Computed values

Formula, Symmetry, Case, Theory, Remark, Result
Au3Ag7Al, P3, "neutral Ag-on-Au antisite, 33-atom cell", r²SCAN, -, mean radial shift ⟨Δr⟩ of the defect's first neighbours (negative if inward) 0.004 Å; maximum change in position of a host atom 0.051 Å
CaIn₇Pt₂, I4/mmm, "neutral In vacancy (5-fold site), 30 atoms/cell", r²SCAN, -, mean radial shift ⟨Δr⟩ of the defect's first neighbours (negative if inward) 0.076 Å; maximum change in position of a host atom 0.258 Å
Ba4CaSn3O12, Im-3m, "neutral O vacancy (next to 1 Ca and 1 Sn), 40-atom cell", PBEsol, -, mean radial shift ⟨Δr⟩ of the defect's first neighbours (negative if inward) 0.077 Å; maximum change in position of a host atom 0.261 Å
GeSn, P6̄m2, "neutral Sn vacancy (site 2 of 3), 36 atoms/cell", r²SCAN, doubtful: a label or description may not fit the structure that was computed, mean radial shift ⟨Δr⟩ of the defect's first neighbours (negative if inward) -0.753 Å; maximum change in position of a host atom 2.435 Å
AuIn₈Pd₆, R3̄, "neutral Pd vacancy, 30 atoms/cell", r²SCAN, -, mean radial shift ⟨Δr⟩ of the defect's first neighbours (negative if inward) -0.045 Å; maximum change in position of a host atom 0.182 Å
GaNi₁₄V, P4/mmm, "neutral Ni vacancy (site 5 of 5), 32 atoms/cell", r²SCAN, doubtful, mean radial shift ⟨Δr⟩ of the defect's first neighbours (negative if inward) -0.028 Å; maximum change in position of a host atom 0.102 Å
AlCoTi, Cmcm, "neutral Al vacancy, 36 atoms/cell", r²SCAN, -, mean radial shift ⟨Δr⟩ of the defect's first neighbours (negative if inward) -0.021 Å; maximum change in position of a host atom 0.160 Å
Br₃NbSe, P2/c, "neutral Br vacancy (site 3 of 3), 40 atoms/cell", r2SCAN+D3(BJ), -, mean radial shift ⟨Δr⟩ of the defect's first neighbours (negative if inward) 0.284 Å; maximum change in position of a host atom 0.323 Å
BiGe₂InTe₅, P3m1, "neutral Te vacancy (site 4 of 5), 36 atoms/cell", r2SCAN+rVV10, -, mean radial shift ⟨Δr⟩ of the defect's first neighbours (negative if inward) -0.132 Å; maximum change in position of a host atom 0.245 Å
LaOs4As12, Im-3, "neutral As-on-Os antisite, 34-atom cell", r²SCAN, -, mean radial shift ⟨Δr⟩ of the defect's first neighbours (negative if inward) 0.150 Å; maximum change in position of a host atom 0.156 Å
O₈SiTi₂Zr, Cmmm, "neutral O vacancy (next to 1 Si and 2 Ti), 48 atoms/cell", r²SCAN, -, mean radial shift ⟨Δr⟩ of the defect's first neighbours (negative if inward) 0.354 Å; maximum change in position of a host atom 0.396 Å
Ga₂Ru₂Sc, P4/mbm, "neutral Sc vacancy, 30 atoms/cell", r²SCAN, doubtful: the cell's symmetry or starting geometry may have kept it from a lower structure, mean radial shift ⟨Δr⟩ of the defect's first neighbours (negative if inward) -0.130 Å; maximum change in position of a host atom 1.279 Å
Ga8P2As3Sb3, Pm, "neutral Ga-on-P antisite (site 1 of 2), 32-atom cell", r²SCAN, -, mean radial shift ⟨Δr⟩ of the defect's first neighbours (negative if inward) 0.027 Å; maximum change in position of a host atom 0.085 Å
In3Ga3P4As2, Pmm2, "neutral As vacancy (next to 2 Ga and 2 In), 24-atom cell", r²SCAN, -, mean radial shift ⟨Δr⟩ of the defect's first neighbours (negative if inward) -0.171 Å; maximum change in position of a host atom 1.161 Å
Cd₇HgS₇Se, R3m, "neutral S vacancy (site 1 of 7), 48 atoms/cell", HSE06, -, mean radial shift ⟨Δr⟩ of the defect's first neighbours (negative if inward) -0.259 Å; maximum change in position of a host atom 0.588 Å
AsGaInSb, P222₁, "neutral As vacancy, 32 atoms/cell", r²SCAN, -, mean radial shift ⟨Δr⟩ of the defect's first neighbours (negative if inward) 0.026 Å; maximum change in position of a host atom 0.574 Å
CoHfF6, Fm-3m, "neutral Hf vacancy, 32-atom cell", r²SCAN, -, mean radial shift ⟨Δr⟩ of the defect's first neighbours (negative if inward) 0.290 Å; maximum change in position of a host atom 0.290 Å
IrMoRhW, Pmmm, "neutral W vacancy, 32 atoms/cell", r²SCAN, -, mean radial shift ⟨Δr⟩ of the defect's first neighbours (negative if inward) -0.009 Å; maximum change in position of a host atom 0.052 Å
Au₂MgSc₃, P4/mmm, "neutral Au on the Sc site (14-fold site), 54 atoms/cell", PBEsol, -, mean radial shift ⟨Δr⟩ of the defect's first neighbours (negative if inward) 0.025 Å; maximum change in position of a host atom 0.364 Å
orthorhombic gallium(III) selenide, -, "neutral Se vacancy (3-fold site), 45 atoms/cell", r²SCAN, -, mean radial shift ⟨Δr⟩ of the defect's first neighbours (negative if inward) -0.365 Å; maximum change in position of a host atom 0.735 Å
AuNi₂Sc, P4/mmm, "neutral Au vacancy, 32 atoms/cell", r²SCAN, -, mean radial shift ⟨Δr⟩ of the defect's first neighbours (negative if inward) -0.043 Å; maximum change in position of a host atom 0.134 Å
Pb₃SSe₅Sn₃, P3m1, "neutral Sn vacancy (site 2 of 3), 36 atoms/cell", r²SCAN, -, mean radial shift ⟨Δr⟩ of the defect's first neighbours (negative if inward) 0.168 Å; maximum change in position of a host atom 0.330 Å
AuAg2In, I4/mmm, "neutral Au vacancy, 36-atom cell", r²SCAN, -, mean radial shift ⟨Δr⟩ of the defect's first neighbours (negative if inward) -0.039 Å; maximum change in position of a host atom 0.101 Å
Ag₂GePd₆, P6̄2m, "neutral Ag vacancy, 27 atoms/cell", r²SCAN, -, mean radial shift ⟨Δr⟩ of the defect's first neighbours (negative if inward) -0.060 Å; maximum change in position of a host atom 0.101 Å
WSi2C3, P3m1, "neutral C vacancy (next to 3 Si and 1 W), 24-atom cell", r²SCAN, -, mean radial shift ⟨Δr⟩ of the defect's first neighbours (negative if inward) -0.125 Å; maximum change in position of a host atom 0.350 Å
Al₅Ru₆Ta, Cmmm, "neutral Ru vacancy (next to 6 Al, 6 Ru and 2 Ta), 36 atoms/cell", r²SCAN, -, mean radial shift ⟨Δr⟩ of the defect's first neighbours (negative if inward) -0.013 Å; maximum change in position of a host atom 0.061 Å
Au₂Sb₂Sn, R3̄m, "neutral Au vacancy, 35 atoms/cell", r²SCAN, -, mean radial shift ⟨Δr⟩ of the defect's first neighbours (negative if inward) 0.113 Å; maximum change in position of a host atom 0.183 Å
Mg3Ag4Al, R-3m, "neutral Al-on-Ag antisite (next to 6 Ag, 1 Al and 7 Mg), 32-atom cell", r²SCAN, doubtful: the result may have an error that comes from the set-up or the analysis, mean radial shift ⟨Δr⟩ of the defect's first neighbours (negative if inward) 0.008 Å
potassium chloride, -, "neutral Cl vacancy, 32 atoms/cell", r²SCAN, -, mean radial shift ⟨Δr⟩ of the defect's first neighbours (negative if inward) 0.017 Å; maximum change in position of a host atom 0.017 Å
Al₂AsInSb₂, P1, "neutral Sb vacancy (next to 3 Al and 1 In), 24 atoms/cell", r²SCAN, -, mean radial shift ⟨Δr⟩ of the defect's first neighbours (negative if inward) -0.277 Å; maximum change in position of a host atom 2.216 Å
Pd4AuZn5, P4/mmm, "neutral Zn vacancy (site 2 of 3), 40-atom cell", r²SCAN, -, mean radial shift ⟨Δr⟩ of the defect's first neighbours (negative if inward) -0.031 Å; maximum change in position of a host atom 0.068 Å
AlCr, P4/nmm, "neutral Al vacancy, 32 atoms/cell", r²SCAN, -, mean radial shift ⟨Δr⟩ of the defect's first neighbours (negative if inward) -0.028 Å; maximum change in position of a host atom 0.122 Å